PBEsol on r2SCAN geometries predicts that a single interstitial La atom in a-Ta₂O₅ (Fermi level at mid-gap) (remark: not checked against measurements; a learned potential made the glass) has a q of the most stable charge state of 3 e.

PBEsol on r2SCAN geometries predicts that an interstitial Mo in organosilicate glass (SiCOH) where methyl groups number one-third of the Si atoms (Fermi level at mid-gap) (remark: not checked against measurements; the glass is a bond-switching model; a higher charge may be more stable) has a q of the most stable charge state of 1 e.

HSE06 on r2SCAN geometries gives an extra Al atom in amorphous In2O3 (Fermi level at mid-gap) (remark: not checked against measurements; a learned potential made the glass) a q of the most stable charge state of 3 e.

r2SCAN+rVV10 on r2SCAN geometries gives a single interstitial Na atom in a-LaAlO₃ (Fermi level at mid-gap) (remark: not checked against measurements; a learned potential made the glass) a q of the most stable charge state of 1 e.

HSE06 on r2SCAN geometries predicts that the Al vacancy at the threading mixed (a+c) dislocation in AlN (space group P63mc) (Burgers vector 1/3⟨11-23⟩, line along [0001], glide plane (1-100), lowest core structure found, one defect per 10.0 Å of line) (remark: not checked against measurements) has a thermodynamically stable defect charge state at the core, midgap Fermi level of -1 e, an equilibrium charge state q in the bulk for E_F = E_VBM + E_g/2 of -2 e, a +1/-1 charge-state transition energy at the dislocation core, referenced to the bulk valence band edge of 1.96 eV, a -1/-3 charge-state transition energy at the dislocation core, referenced to the bulk valence band edge of 3.65 eV, a +1/0 charge-state transition energy in the bulk crystal, away from the dislocation, referenced to the bulk valence band edge of 1.02 eV and a 0/-1 charge-state transition energy in the bulk crystal, away from the dislocation, referenced to the bulk valence band edge of 2.05 eV.

r²SCAN gives an extra K atom in hydrogenated amorphous silicon nitride (SiN:H) with 20% H (Fermi level at mid-gap) (remark: not checked against measurements; the glass is a bond-switching model; the guest binds to a flaw of the glass in some cells) a q of the most stable charge state of 1 e.

HSE06 on r2SCAN geometries gives an interstitial Co atom in amorphous hydrogenated silicon nitride, a-SiN:H, containing 20 at.% H (Fermi level at mid-gap) (remark: not checked against measurements; the glass is a bond-switching model; no lower charge was tried) a q of the most stable charge state of 1 e.

HSE06 on r2SCAN geometries gives an extra K atom in organosilicate glass (SiCOH) with one methyl group to each Si (Fermi level at mid-gap) (remark: not checked against measurements; the glass is a bond-switching model) a q of the most stable charge state of 1 e.

r2SCAN+rVV10 on r2SCAN geometries gives a single interstitial Zn atom in a-ZrO₂ (Fermi level at mid-gap) (remark: not checked against measurements; a learned potential made the glass) a q of the most stable charge state of 2 e.

r²SCAN predicts that an extra Ga atom in hydrogenated amorphous silicon carbonitride (SiCN:H) with 39% H (Fermi level at mid-gap) (remark: not checked against measurements; the glass is a bond-switching model) has a q of the most stable charge state of 1 e.

r²SCAN predicts that an extra Na atom in silicon-rich hydrogenated amorphous silicon nitride (SiN:H) with 13% H (Fermi level at mid-gap) (remark: not checked against measurements; the glass is a bond-switching model) has a q of the most stable charge state of 1 e.

HSE06 on r2SCAN geometries gives an extra Ru atom in phosphosilicate glass with one P to eight Si (Fermi level at mid-gap) (remark: not checked against measurements; the glass is a bond-switching model) a q of the most stable charge state of 1 e.

r2SCAN+rVV10 on r2SCAN geometries predicts that an additional In atom in F-doped silica glass (SiOF) with 7% F (Fermi level at mid-gap) (remark: not checked against measurements; the glass is a bond-switching model) has a q of the most stable charge state of 1 e.

DD-PBE0 on r2SCAN geometries gives a single interstitial Al atom in a-InGaZnO₄ (Fermi level at mid-gap) (remark: not checked against measurements; a learned potential made the glass) a q of the most stable charge state of 3 e.

r2SCAN+rVV10 on r2SCAN geometries gives an extra potassium atom in phosphosilicate glass with a 1:8 P-to-Si ratio (Fermi level at mid-gap) (remark: not checked against measurements; the glass is a bond-switching model) a q of the most stable charge state of 1 e.

HSE06 on r2SCAN geometries gives beryllium on the gallium sublattice at the As-core 90° Shockley partial dislocation in gallium(III) arsenide (space group F-43m, cubic) (Burgers vector 1/6⟨112⟩, line along ⟨110⟩, glide plane (111), core structure: glide set, with the double-period reconstruction, one defect per 16.0 Å of line) (remark: not checked against measurements) a thermodynamically stable defect charge state at the core, midgap Fermi level of -1 e and an equilibrium charge state q in the bulk for E_F = E_VBM + E_g/2 of -1 e.

r²SCAN predicts that an extra Cu atom in amorphous La2Si2O7 (Fermi level at mid-gap) (remark: not checked against measurements; a learned potential made the glass) has a q of the most stable charge state of 1 e.

DD-PBE0 on r2SCAN geometries predicts that an extra Al atom in organosilicate glass (SiCOH) with one methyl group to three Si (Fermi level at mid-gap) (remark: not checked against measurements; the glass is a bond-switching model) has a q of the most stable charge state of 1 e.

HSE06 on r2SCAN geometries predicts that a single interstitial Li atom in a-ZnSnO₃ (Fermi level at mid-gap) (remark: not checked against measurements; a learned potential made the glass) has a q of the most stable charge state of 1 e.

HSE06 on r2SCAN geometries predicts that an extra zinc atom in organosilicate glass (SiCOH) in which every Si bears one methyl group (Fermi level at mid-gap) (remark: not checked against measurements; the glass is a bond-switching model; no lower charge was tried) has a q of the most stable charge state of 0.00 e.

HSE06 on r2SCAN geometries gives interstitial boron atom at the Frank partial dislocation bounding an extrinsic stacking fault in silicon (space group Fd-3m, cubic) (Burgers vector 1/3⟨111⟩, line along ⟨110⟩, fault plane (111), core structure: 5/7 ring, with every atom fourfold, one defect per 15.4 Å of line) (remark: not checked against measurements) a thermodynamically stable defect charge state at the core, midgap Fermi level of -1 e, an equilibrium charge state q in the bulk for E_F = E_VBM + E_g/2 of 1 e, a +1/-1 charge-state transition energy at the dislocation core, referenced to the bulk valence band edge of 0.43 eV and a +1/-1 charge-state transition energy in the bulk crystal, away from the dislocation, referenced to the bulk valence band edge of 0.89 eV.

PBEsol on r2SCAN geometries gives Ru_i in a-SiBCN:H (8% H) (Fermi level at mid-gap) (remark: not checked against measurements; the glass is a bond-switching model; the guest binds to a flaw of the glass in some cells) a q of the most stable charge state of 0.00 e.

r²SCAN predicts that an extra Mo atom in amorphous Ta2O5 (Fermi level at mid-gap) (remark: not checked against measurements; a learned potential made the glass) has a q of the most stable charge state of 5 e.

DD-PBE0 on r2SCAN geometries predicts that a single interstitial Co atom in a-HfSiO₄ (Fermi level at mid-gap) (remark: not checked against measurements; a learned potential made the glass) has a q of the most stable charge state of 2 e.

HSE06 on r2SCAN geometries predicts that interstitial Si at the Si core of the Frank partial of vacancy type in silicon carbide (space group P6₃mc, hexagonal) (4H polytype, Burgers vector 1/4[0001], line along ⟨11-20⟩, fault plane (0001), lowest core structure found, one defect per 12.3 Å of line) (remark: not checked against measurements) has a thermodynamically stable defect charge state at the core, midgap Fermi level of 1 e, an equilibrium charge state q in the bulk for E_F = E_VBM + E_g/2 of 2 e, a +2/+1 charge-state transition energy at the dislocation core, referenced to the bulk valence band edge of 1.28 eV, a +1/-2 charge-state transition energy at the dislocation core, referenced to the bulk valence band edge of 1.83 eV, a +3/+2 charge-state transition energy in the bulk crystal, away from the dislocation, referenced to the bulk valence band edge of 0.87 eV and a +2/0 charge-state transition energy in the bulk crystal, away from the dislocation, referenced to the bulk valence band edge of 2.17 eV.

r2SCAN+rVV10 on r2SCAN geometries predicts that one additional Ca atom in an amorphous SiOₓ network with x = 1.5 (Fermi level at mid-gap) (remark: not checked against measurements; the glass is a bond-switching model; charge or spin leaves the guest in some cells) has a q of the most stable charge state of 1 e.

r2SCAN+rVV10 on r2SCAN geometries gives an extra Ru atom in amorphous AlN (Fermi level at mid-gap) (remark: not checked against measurements; a learned potential made the glass) a q of the most stable charge state of 0.00 e.

HSE06 on r2SCAN geometries predicts that a single interstitial Cs atom in a-Si₃N₄ (Fermi level at mid-gap) (remark: not checked against measurements; a learned potential made the glass; the guest binds to a flaw of the glass in some cells) has a q of the most stable charge state of 1 e.

r2SCAN+rVV10 on r2SCAN geometries predicts that a single interstitial Cu atom in a-LaAlO₃ (Fermi level at mid-gap) (remark: not checked against measurements; a learned potential made the glass) has a q of the most stable charge state of 1 e.

DD-PBE0 on r2SCAN geometries predicts that an interstitial Sb atom in amorphous hydrogenated silicon nitride, a-SiN:H, containing 20 at.% H (Fermi level at mid-gap) (remark: not checked against measurements; the glass is a bond-switching model; no lower charge was tried) has a q of the most stable charge state of 0.00 e.

r2SCAN+rVV10 on r2SCAN geometries predicts that a single interstitial Al atom in a-Zr₂Al₂O₇ (Fermi level at mid-gap) (remark: not checked against measurements; a learned potential made the glass) has a q of the most stable charge state of 3 e.

PBEsol on r2SCAN geometries predicts that a single interstitial Al atom in a-La₂Si₂O₇ (Fermi level at mid-gap) (remark: not checked against measurements; a learned potential made the glass) has a q of the most stable charge state of 3 e.